Relaxed structures from a DFT study of interstitial Cu at the Sb core of the 30° Shockley partial in AlSb (F-43m)

They can include metastable forms and reference structures, such as a clean host or a free molecule. Learned potentials proposed many of the starting structures, and made any amorphous part.

The defect in the dipole's cell (Al288CuSb288, charge +1), relaxed in r2SCAN:
577
Lattice="23.3494 -21.4254 1.0394 22.1577 21.4254 -0.9375 0 0 17.4789" pbc="T T T"
Sb 13.616 10.261 -0.4
Al 16.159 11.137 -0.262
Al 31.299 11.105 -0.321
Sb 18.73 6.685 -0.211
Sb 26.308 6.663 -0.178
Al 28.824 7.542 -0.237
Al 21.261 7.562 -0.176
Sb 21.229 10.237 -0.19
Sb 28.788 10.216 -0.24
Al 23.754 11.119 -0.184
Sb 16.184 13.817 -0.234
Al 18.723 14.7 -0.156
Al 26.269 14.684 -0.171
Sb 23.87 3.103 -0.091
Al 18.806 4.013 -0.139
Al 26.386 3.991 -0.118
Sb 23.752 13.797 -0.147
Sb 18.789 17.376 -0.063
Sb 26.295 17.366 -0.108
Al 24.001 0.432 0.04
Al 16.568 0.46 0.041
Al 21.323 18.284 -0.035
Sb 14.105 -0.489 0.133
Al 14.138 -3.173 0.293
Al 29.27 -3.117 0.253
Sb 31.911 -7.557 0.422
Sb 34.465 -3.907 0.416
Al 11.693 -6.867 0.495
Al 34.444 -6.61 0.524
Sb 11.697 -4.229 0.504
Sb 9.154 -7.662 0.676
Al 6.643 -3.183 0.745
Al 37.025 -3.064 0.91
Sb 6.693 -0.426 0.943
Al 4.211 0.487 1.031
Sb 44.896 -0.462 1.17
Al 42.395 0.45 1.233
Sb 4.608 3.138 1.322
Sb 37.195 -0.405 1.367
Al 7.16 4.044 1.428
Sb 7.234 6.716 1.504
Al 37.578 4.078 1.617
Sb 37.619 6.74 1.656
Al 9.792 7.56 1.708
Sb 12.451 3.086 1.838
Sb 35.072 3.256 1.811
Al 32.588 7.604 1.808
Sb 32.573 10.265 1.84
Al 12.346 11.179 1.762
Sb 14.915 6.69 1.87
Sb 30.094 6.673 1.94
Sb 17.431 10.25 1.936
Sb 10.455 -0.676 2.045
Al 14.982 4.015 1.957
Al 30.159 3.996 2.005
Sb 22.526 6.67 2.017
Al 17.454 7.573 1.961
Al 25.047 7.552 2.007
Sb 25.011 10.226 1.996
Al 19.965 11.131 1.993
Al 27.529 11.105 1.953
Sb 19.978 13.808 2.031
Sb 27.517 13.78 1.991
Sb 32.741 -0.453 2.12
Sb 20.076 3.114 2.069
Sb 27.653 3.104 2.07
Al 22.6 3.997 2.081
Al 22.504 14.697 2.051
Sb 22.561 17.374 2.139
Al 25.082 18.282 2.117
Sb 25.302 -0.46 2.219
Al 20.236 0.446 2.24
Al 27.814 0.432 2.181
Sb 17.724 -0.45 2.286
Al 12.835 0.462 2.261
Sb 20.399 -18.296 2.396
Al 22.916 -17.387 2.36
Sb 22.989 -14.712 2.442
Al 22.991 -6.688 2.449
Sb 22.928 -4.015 2.375
Al 17.875 -3.123 2.4
Al 25.451 -3.129 2.381
Al 17.971 -13.806 2.506
Al 25.515 -13.82 2.454
Sb 17.976 -11.135 2.533
Sb 25.545 -11.144 2.483
Al 28.076 -10.255 2.531
Al 20.493 -10.248 2.484
Sb 20.47 -7.575 2.465
Sb 28.071 -7.579 2.5
Al 15.422 -6.709 2.549
Sb 15.371 -4.033 2.494
Sb 30.564 -4.01 2.48
Al 33.091 -3.076 2.533
Al 30.605 -6.685 2.582
Al 10.408 -3.295 2.634
Al 35.056 0.717 2.619
Sb 33.166 -11.172 2.691
Al 12.936 -10.292 2.673
Sb 12.921 -7.625 2.709
Sb 35.716 -7.551 2.741
Al 7.862 -6.757 2.849
Sb 7.888 -4.085 2.89
Al 38.266 -6.698 2.981
Al 8.198 0.459 3.036
Sb 38.325 -4.02 3.07
Al 40.886 -3.142 3.17
Sb 3.082 -0.462 3.24
Al 0.584 0.461 3.302
Sb 41.152 -0.473 3.4
Al 38.653 0.4 3.503
Sb 8.507 3.091 3.567
Sb 38.802 3.102 3.751
Sb 11.077 6.626 3.92
Al 36.366 7.608 3.861
Al 11.085 3.927 3.952
Al 33.869 4.173 4.008
Sb 33.83 6.812 4
Al 13.614 7.562 4.031
Sb 13.613 10.255 3.972
Al 31.306 11.135 4.036
Al 28.832 7.561 4.128
Sb 28.796 10.235 4.127
Al 16.154 11.141 4.11
Sb 16.174 13.823 4.141
Sb 16.261 3.116 4.181
Sb 31.426 3.104 4.177
Al 18.798 4.004 4.236
Al 26.387 3.994 4.248
Sb 18.726 6.678 4.161
Sb 26.318 6.669 4.188
Al 21.257 7.561 4.196
Sb 21.231 10.236 4.179
Al 23.756 11.123 4.185
Sb 23.764 13.801 4.222
Al 18.714 14.701 4.219
Al 26.283 14.693 4.192
Al 31.52 0.408 4.33
Sb 23.875 3.107 4.275
Sb 18.773 17.377 4.318
Sb 26.34 17.374 4.268
Al 21.308 18.282 4.338
Sb 21.534 -0.454 4.413
Sb 29.019 -0.462 4.412
Al 24.04 0.437 4.394
Al 16.416 0.453 4.444
Sb 24.163 -18.288 4.538
Al 21.659 -3.125 4.549
Al 19.144 -17.398 4.598
Al 26.696 -17.382 4.556
Sb 26.779 -14.707 4.641
Al 21.728 -13.821 4.635
Sb 24.257 -7.579 4.643
Sb 19.147 -4.018 4.581
Sb 26.729 -4.023 4.589
Al 29.256 -3.123 4.631
Sb 13.886 -0.468 4.565
Sb 19.212 -14.719 4.674
Al 29.313 -13.809 4.719
Sb 21.749 -11.144 4.666
Sb 29.357 -11.131 4.732
Al 16.72 -10.256 4.729
Al 24.273 -10.254 4.664
Sb 16.697 -7.586 4.718
Al 19.209 -6.691 4.651
Al 26.786 -6.696 4.671
Al 14.103 -3.139 4.672
Sb 14.214 -11.16 4.826
Sb 31.917 -7.553 4.791
Sb 34.484 -3.905 4.781
Al 31.9 -10.245 4.851
Al 11.627 -6.703 4.88
Al 34.452 -6.609 4.891
Sb 11.597 -4.006 4.901
Sb 9.129 -7.618 5.012
Al 6.702 -3.155 5.13
Al 35.116 0.715 5.234
Al 37.067 -3.098 5.259
Sb 6.971 -0.472 5.251
Al 4.443 0.463 5.379
Sb 44.824 -0.461 5.563
Al 42.323 0.451 5.639
Sb 37.433 -0.473 5.716
Sb 4.639 3.132 5.681
Al 7.193 4.009 5.75
Sb 7.25 6.69 5.854
Al 37.605 4.081 5.955
Sb 37.628 6.744 6.025
Sb 35.118 3.231 6.134
Al 9.795 7.557 6.067
Al 12.345 11.18 6.131
Sb 12.403 3.053 6.221
Sb 14.901 6.669 6.244
Al 32.578 7.626 6.208
Sb 32.564 10.287 6.214
Al 14.951 3.987 6.333
Al 30.148 4.004 6.342
Sb 30.087 6.681 6.307
Al 17.442 7.562 6.33
Sb 17.427 10.24 6.303
Al 27.528 11.104 6.322
Sb 20.085 3.116 6.436
Sb 27.644 3.106 6.44
Sb 22.529 6.671 6.385
Al 25.051 7.552 6.373
Sb 25.011 10.225 6.365
Al 19.962 11.125 6.361
Sb 19.981 13.802 6.396
Sb 27.514 13.777 6.363
Al 22.507 14.697 6.414
Sb 32.961 -0.393 6.472
Al 22.607 3.999 6.45
Sb 22.568 17.374 6.499
Al 25.088 18.288 6.47
Sb 17.765 -0.455 6.591
Sb 25.269 -0.462 6.609
Al 20.265 0.448 6.575
Al 27.77 0.433 6.582
Al 22.905 -17.386 6.734
Sb 22.923 -4.016 6.75
Sb 20.384 -18.295 6.77
Sb 22.985 -14.711 6.813
Al 25.51 -13.812 6.824
Sb 20.467 -7.574 6.841
Al 22.987 -6.689 6.822
Sb 15.382 -4.038 6.838
Sb 30.589 -3.988 6.845
Al 17.883 -3.126 6.756
Al 25.444 -3.131 6.753
Al 12.669 0.435 6.802
Al 17.977 -13.803 6.873
Sb 17.978 -11.132 6.907
Sb 25.546 -11.137 6.852
Al 20.493 -10.247 6.856
Al 28.079 -10.246 6.906
Sb 28.081 -7.568 6.871
Al 15.427 -6.713 6.904
Al 30.617 -6.669 6.95
Al 33.122 -3.042 6.89
Al 12.935 -10.297 7.011
Sb 12.926 -7.635 7.007
Sb 33.168 -11.174 7.058
Sb 35.712 -7.55 7.114
Al 7.864 -6.77 7.221
Al 10.372 -3.28 7.195
Sb 7.862 -4.107 7.304
Al 38.259 -6.693 7.362
Sb 38.307 -4.013 7.468
Sb 3.13 -0.453 7.533
Al 40.867 -3.131 7.552
Al 0.628 0.462 7.618
Al 8.005 0.489 7.572
Sb 10.373 -0.661 7.805
Sb 41.06 -0.455 7.822
Al 38.553 0.475 7.964
Sb 8.465 3.117 7.956
Sb 38.786 3.149 8.135
Al 36.362 7.614 8.228
Al 11.057 3.935 8.326
Al 33.868 4.052 8.347
Sb 11.067 6.632 8.29
Sb 13.612 10.254 8.34
Sb 33.854 6.724 8.351
Al 13.607 7.562 8.399
Al 31.291 11.136 8.409
Sb 16.279 3.117 8.545
Sb 31.391 3.132 8.534
Sb 18.732 6.686 8.528
Al 28.825 7.548 8.501
Sb 21.229 10.238 8.549
Sb 28.789 10.222 8.496
Al 16.156 11.134 8.477
Sb 16.183 13.815 8.506
Al 31.606 0.469 8.615
Sb 23.871 3.105 8.648
Al 18.805 4.015 8.6
Al 26.386 3.993 8.621
Sb 26.309 6.666 8.561
Al 21.262 7.564 8.563
Al 23.754 11.12 8.553
Sb 23.753 13.797 8.592
Al 18.722 14.7 8.583
Al 26.268 14.686 8.556
Sb 26.298 17.363 8.641
Sb 29.097 -0.451 8.745
Sb 18.791 17.376 8.676
Al 21.328 18.284 8.701
Sb 21.491 -0.453 8.797
Al 24.003 0.433 8.779
Al 16.58 0.461 8.782
Sb 24.174 -18.288 8.898
Al 26.707 -17.382 8.908
Al 21.647 -3.124 8.922
Sb 14.125 -0.487 8.867
Al 19.144 -17.393 8.976
Sb 19.211 -14.715 9.046
Sb 26.784 -14.708 9.001
Al 21.728 -13.819 9.007
Sb 21.753 -11.143 9.036
Al 24.276 -10.251 9.035
Sb 24.264 -7.576 9.011
Al 19.196 -6.689 9.024
Al 26.792 -6.686 9.038
Sb 19.133 -4.014 8.956
Sb 26.74 -4.012 8.955
Al 14.145 -3.169 9.035
Al 29.27 -3.117 8.992
Al 29.325 -13.831 9.073
Sb 29.36 -11.147 9.097
Al 16.708 -10.256 9.1
Sb 16.68 -7.583 9.091
Sb 14.191 -11.139 9.198
Al 31.898 -10.251 9.218
Sb 31.912 -7.558 9.162
Al 11.685 -6.872 9.239
Sb 11.716 -4.242 9.242
Sb 34.465 -3.908 9.155
Al 34.444 -6.611 9.264
Sb 9.134 -7.631 9.383
Al 6.638 -3.15 9.503
Al 37.026 -3.064 9.649
Sb 6.7 -0.458 9.693
Al 4.252 0.493 9.787
Sb 44.905 -0.461 9.907
Al 42.402 0.449 9.972
Sb 37.195 -0.405 10.105
Sb 4.607 3.147 10.059
Al 7.173 4.016 10.132
Sb 7.239 6.694 10.236
Al 37.579 4.078 10.355
Sb 37.619 6.74 10.395
Al 9.789 7.555 10.441
Sb 35.072 3.257 10.549
Al 32.587 7.607 10.541
Al 12.345 11.176 10.501
Sb 12.443 3.081 10.565
Sb 14.913 6.687 10.607
Sb 32.572 10.268 10.562
Sb 10.459 -0.674 10.729
Al 14.973 4.012 10.691
Al 30.159 3.997 10.743
Sb 30.094 6.673 10.676
Al 17.451 7.572 10.699
Al 25.048 7.552 10.746
Sb 17.43 10.248 10.675
Sb 25.011 10.227 10.734
Al 19.964 11.13 10.731
Al 27.529 11.105 10.689
Sb 27.518 13.78 10.722
Sb 20.077 3.115 10.808
Sb 27.653 3.104 10.809
Al 22.601 3.998 10.821
Sb 22.526 6.671 10.756
Sb 19.977 13.807 10.771
Al 22.504 14.697 10.787
Al 25.079 18.284 10.849
Sb 32.741 -0.453 10.859
Al 27.813 0.432 10.92
Sb 22.559 17.374 10.881
Sb 17.734 -0.45 11.027
Sb 25.302 -0.459 10.959
Al 20.243 0.447 10.982
Al 12.835 0.459 10.981
Sb 20.401 -18.297 11.135
Al 22.917 -17.387 11.097
Sb 22.928 -4.015 11.114
Al 17.88 -3.123 11.142
Al 25.45 -3.129 11.12
Sb 22.99 -14.713 11.18
Al 17.971 -13.806 11.245
Al 25.515 -13.82 11.19
Sb 25.545 -11.144 11.221
Al 20.492 -10.248 11.223
Sb 20.47 -7.575 11.204
Sb 28.071 -7.577 11.238
Al 22.991 -6.688 11.188
Sb 15.378 -4.034 11.234
Sb 30.564 -4.009 11.219
Sb 17.976 -11.135 11.272
Al 28.075 -10.253 11.266
Al 15.422 -6.709 11.288
Al 30.604 -6.685 11.32
Al 33.091 -3.076 11.271
Sb 33.166 -11.176 11.43
Al 12.936 -10.291 11.415
Al 10.409 -3.285 11.35
Al 35.055 0.718 11.357
Sb 12.92 -7.625 11.451
Sb 35.716 -7.553 11.48
Al 7.864 -6.756 11.577
Sb 7.892 -4.085 11.636
Al 38.265 -6.699 11.72
Al 8.2 0.448 11.745
Sb 38.324 -4.021 11.809
Al 40.885 -3.142 11.908
Sb 3.087 -0.46 11.979
Al 0.589 0.461 12.043
Sb 41.151 -0.473 12.136
Al 38.653 0.4 12.241
Sb 8.5 3.079 12.303
Sb 38.803 3.101 12.49
Al 36.366 7.607 12.6
Al 11.077 3.918 12.68
Al 33.869 4.174 12.745
Sb 11.075 6.619 12.656
Sb 33.829 6.814 12.735
Sb 13.612 10.251 12.711
Al 13.612 7.557 12.768
Al 16.152 11.138 12.849
Al 31.312 11.108 12.768
Sb 16.258 3.116 12.916
Sb 31.426 3.104 12.915
Sb 18.725 6.677 12.899
Sb 26.317 6.666 12.927
Al 21.257 7.56 12.934
Al 28.832 7.556 12.866
Sb 21.229 10.236 12.917
Sb 28.795 10.23 12.863
Al 23.755 11.121 12.922
Sb 16.173 13.821 12.88
Al 26.283 14.691 12.917
Sb 23.875 3.106 13.014
Al 18.796 4.003 12.974
Al 26.387 3.992 12.987
Sb 23.764 13.802 12.96
Al 18.712 14.7 12.958
Sb 26.331 17.377 13.01
Al 24.041 0.436 13.135
Al 31.52 0.408 13.069
Sb 18.769 17.376 13.057
Al 21.302 18.282 13.075
Sb 21.536 -0.455 13.156
Sb 29.019 -0.462 13.151
Al 16.422 0.454 13.18
Sb 24.162 -18.287 13.277
Al 19.144 -17.398 13.336
Al 26.695 -17.379 13.288
Sb 19.15 -4.019 13.323
Sb 26.729 -4.022 13.328
Al 21.662 -3.125 13.29
Sb 13.891 -0.474 13.283
Sb 19.212 -14.719 13.413
Sb 26.778 -14.705 13.38
Al 21.728 -13.821 13.373
Al 29.312 -13.807 13.439
Sb 21.749 -11.144 13.405
Al 24.273 -10.254 13.403
Sb 24.258 -7.58 13.382
Al 19.211 -6.692 13.391
Al 26.786 -6.695 13.41
Al 14.106 -3.143 13.41
Al 29.256 -3.123 13.37
Sb 29.357 -11.129 13.465
Al 16.72 -10.257 13.469
Sb 16.698 -7.586 13.457
Sb 31.916 -7.553 13.53
Sb 34.483 -3.905 13.52
Sb 14.215 -11.161 13.567
Al 31.899 -10.245 13.587
Al 11.634 -6.693 13.622
Al 34.451 -6.609 13.629
Sb 11.589 -3.989 13.629
Sb 9.143 -7.643 13.726
Al 6.702 -3.188 13.873
Al 37.066 -3.097 13.998
Sb 6.981 -0.461 14.024
Al 35.115 0.716 13.972
Al 4.426 0.457 14.132
Sb 44.817 -0.461 14.299
Al 42.317 0.452 14.377
Sb 4.634 3.13 14.418
Sb 37.432 -0.472 14.454
Al 7.175 4.038 14.453
Sb 7.243 6.712 14.583
Al 37.605 4.08 14.695
Sb 37.628 6.742 14.764
Al 9.797 7.56 14.8
Sb 35.117 3.232 14.873
Al 32.58 7.618 14.947
Al 12.346 11.181 14.869
Sb 12.396 3.045 14.956
Sb 14.898 6.664 14.982
Sb 30.087 6.679 15.047
Sb 17.426 10.237 15.042
Sb 32.567 10.279 14.954
Al 14.952 3.98 15.071
Al 30.148 4.002 15.081
Sb 22.525 6.666 15.124
Al 25.046 7.542 15.112
Al 17.44 7.558 15.069
Sb 25 10.214 15.104
Al 19.961 11.122 15.1
Al 27.519 11.076 15.061
Sb 27.48 13.75 15.101
Sb 19.979 13.799 15.135
Sb 32.961 -0.393 15.212
Sb 20.082 3.113 15.175
Sb 27.644 3.105 15.179
Al 22.604 3.995 15.189
Al 22.505 14.693 15.152
Sb 22.556 17.37 15.238
Al 25.072 18.28 15.206
Sb 17.761 -0.457 15.332
Al 20.263 0.446 15.316
Al 27.771 0.432 15.322
Sb 25.27 -0.463 15.35
Sb 20.383 -18.295 15.51
Al 22.904 -17.385 15.471
Sb 22.924 -4.017 15.491
Al 17.883 -3.128 15.496
Al 25.445 -3.132 15.494
Al 12.695 0.428 15.517
Sb 22.984 -14.711 15.552
Al 17.977 -13.803 15.612
Al 25.51 -13.812 15.563
Sb 17.978 -11.133 15.647
Sb 25.546 -11.137 15.592
Al 20.494 -10.247 15.596
Al 28.079 -10.247 15.641
Sb 20.468 -7.575 15.581
Sb 28.081 -7.568 15.609
Al 15.432 -6.714 15.644
Al 22.988 -6.69 15.562
Sb 15.38 -4.039 15.578
Sb 30.59 -3.987 15.584
Al 33.122 -3.041 15.629
Sb 12.929 -7.634 15.745
Al 30.617 -6.669 15.688
Sb 33.168 -11.172 15.796
Al 12.936 -10.299 15.75
Sb 35.712 -7.549 15.853
Al 10.353 -3.29 15.925
Al 7.867 -6.974 15.968
Sb 7.87 -4.284 16
Al 38.259 -6.693 16.101
Sb 38.305 -4.013 16.207
Al 40.864 -3.131 16.292
Cu 7.84 -1.742 16.339
Sb 3.104 -0.462 16.266
Al 8.02 0.695 16.331
Al 0.606 0.466 16.357
Sb 10.355 -0.641 16.605
Sb 41.057 -0.455 16.56
Al 38.55 0.475 16.703
Sb 8.475 3.265 16.696
Sb 38.785 3.149 16.875
Sb 11.074 6.652 17.03
Al 36.362 7.612 16.967
Al 11.104 3.963 17.076
Al 33.868 4.051 17.088
Sb 33.854 6.723 17.094
Al 13.617 7.572 17.14
Sb 16.278 3.116 17.285
Sb 31.391 3.132 17.274
Al 31.607 0.469 17.355
Sb 21.489 -0.454 17.537
Sb 29.098 -0.452 17.485
Sb 24.172 -18.287 17.638
Al 26.707 -17.383 17.649
Al 19.143 -17.392 17.716
Sb 26.782 -14.709 17.742
Al 21.728 -13.819 17.747
Sb 19.132 -4.015 17.695
Sb 26.741 -4.014 17.695
Al 21.647 -3.124 17.661
Sb 19.211 -14.714 17.786
Al 29.321 -13.825 17.812
Sb 21.753 -11.143 17.776
Sb 29.359 -11.143 17.836
Al 16.708 -10.257 17.839
Al 24.276 -10.251 17.775
Sb 16.681 -7.583 17.832
Sb 24.265 -7.576 17.751
Al 19.197 -6.689 17.763
Al 26.793 -6.688 17.778
Sb 14.192 -11.141 17.937
Al 31.898 -10.25 17.957
